DFT results

1. CHCCH adsorbed on Ir(111): rev-vdW-DF2 shortest bond from adsorbate C to surface Ir 2.06 Å, C-H bond length within the adsorbate 1.09 Å, longest C-C bond length within the adsorbate 1.40 Å
2. acac adsorbed on Al/Ir-terminated IrAl(110), acac: acetylacetonate: rev-vdW-DF2 shortest bond from adsorbate C to surface Ir 2.16 Å, shortest bond from adsorbate O to surface Al 1.86 Å, shortest bond from adsorbate O to surface Ir 2.24 Å, longest C-C bond length within the adsorbate 1.51 Å, longest C-O bond length within the adsorbate 1.39 Å
3. Cp adsorbed on Si-terminated IrSi(011) (axes b < a < c): rev-vdW-DF2 shortest bond from adsorbate C to surface Ir 2.22 Å, shortest bond from adsorbate C to surface Si 1.93 Å, longest C-C bond length within the adsorbate 1.55 Å